Simulation summary

1. strontium magnesium palladium silicide SrMgPdSi2 [#119]: DFT (r2SCAN) ΔE_f -0.58 eV atom⁻¹
2. ScMgPtZn [F-43m]: DFT (r2SCAN) ΔE_f -0.76 eV atom⁻¹
3. SmIr4B4 [P42/n]: DFT (r2SCAN) ΔE_f -0.64 eV atom⁻¹
4. cesium rubidium lithium iodide Cs2Rb3LiI6 [#12]: r²SCAN+rVV10 ΔE_f -1.62 eV atom⁻¹
5. Rh-Au-In compound Rh2AuIn4 [#166]: DFT (r2SCAN) ΔE_f -0.33 eV atom⁻¹
6. InTiPSe5 [#12]: r²SCAN+rVV10 ΔE_f -0.61 eV atom⁻¹
7. francium lanthanum fluoride Fr3LaF6 [#12]: DFT (r2SCAN) ΔE_f -3.46 eV atom⁻¹
8. K3SmAs2S8 [#15]: r²SCAN+rVV10 ΔE_f -1.09 eV atom⁻¹
9. copper palladium selenide CuPdSe [#12]: DFT (r2SCAN) ΔE_f -0.16 eV atom⁻¹
10. Sc4BCl5 [#12]: DFT (r2SCAN) ΔE_f -1.90 eV atom⁻¹
11. Sc-V-Ru compound ScVRu2 [#225]: DFT (r2SCAN) ΔE_f -0.50 eV atom⁻¹
12. Zr-Fe-Zn compound Zr2Fe2Zn [#71]: DFT (r2SCAN) ΔE_f -0.07 eV atom⁻¹
13. Ba-Co-Zn-Ga compound BaCoZnGa2 [#123]: DFT (r2SCAN) ΔE_f -0.29 eV atom⁻¹
14. BaNiSi3 [I4mm]: DFT (r2SCAN) ΔE_f -0.36 eV atom⁻¹
15. Ru-Rh-In-Sn compound RuRhInSn [#47]: DFT (r2SCAN) ΔE_f -0.26 eV atom⁻¹
16. barium bismuth oxide Ba5Bi3O11 [#38]: DFT (r2SCAN) ΔE_f -2.10 eV atom⁻¹
17. potassium cerium silver sulfide K4Ce3AgS8 [#166]: r²SCAN+rVV10 ΔE_f -1.75 eV atom⁻¹
18. Mg-Ni-Sn compound MgNi4Sn6 [#121]: DFT (r2SCAN) ΔE_f -0.10 eV atom⁻¹
19. Tl6SeS2 [#157]: r²SCAN+rVV10 ΔE_f -0.42 eV atom⁻¹
20. strontium platinum germanide Sr3Pt3Ge [#12]: DFT (r2SCAN) ΔE_f -0.87 eV atom⁻¹
21. lithium iron plutonium oxide Li2FePuO6 [#146]: r²SCAN+U ΔE_f -2.13 eV atom⁻¹
22. scandium cobalt phosphide Sc3CoP2 [#62]: DFT (r2SCAN) ΔE_f -1.23 eV atom⁻¹
23. lithium silver telluride LiAgTe [#216]: DFT (r2SCAN) ΔE_f -0.64 eV atom⁻¹
24. ScGe2 [Cmcm]: DFT (r2SCAN) ΔE_f -0.57 eV atom⁻¹